Computed values

gaseous RuCp(SiH3)(CO)2⁻, doublet, anion of: dicarbonyl(cyclopentadienyl)(silyl)ruthenium; ωB97X-D3(BJ); smallest C–Ru–Si valence angle: 84 deg; largest C–Ru–Si bond angle: 87 deg; Cp–Ru–Si bond angle: 121 deg